* Ni at the Σ7 (321)[1̄11] symmetric tilt grain boundary in bcc W, W substitutional site, 3.0 Å off the boundary plane, 1 solute/0.94 nm²: r2SCAN (remark: this method missed its lab check) ΔE_seg (bulk W substitutional reference, negative = exothermic segregation) -0.33 eV